r2SCAN+U run on Fe4(P4O13)(PO4)(P2O7) (P-1) finished: modulus of elasticity in shear = 42 GPa, modulus of elasticity in tension = 109 GPa
r²SCAN run on Sc4Pd2In5 (P2/m) finished: modulus of elasticity in shear = 38 GPa, modulus of elasticity in tension = 99 GPa
r²SCAN run on Cu2IrO5 (C2/c) finished: modulus of elasticity in shear = 59 GPa, modulus of elasticity in tension = 157 GPa
r²SCAN run on La3InTe6 (Pnnm) finished: modulus of elasticity in shear = 23 GPa, modulus of elasticity in tension = 60 GPa
r²SCAN run on UFe2SiC (Cmcm) finished: modulus of elasticity in shear = 70 GPa, modulus of elasticity in tension = 181 GPa
r²SCAN run on Ca2Pd2In (C2/c) finished: modulus of elasticity in shear = 26 GPa, modulus of elasticity in tension = 68 GPa
r²SCAN run on SrLaNiRuO6 (Cm) finished: modulus of elasticity in shear = 58 GPa, modulus of elasticity in tension = 156 GPa
r²SCAN run on Nb3Mo3AlSn (R3) finished: modulus of elasticity in shear = 94 GPa, modulus of elasticity in tension = 244 GPa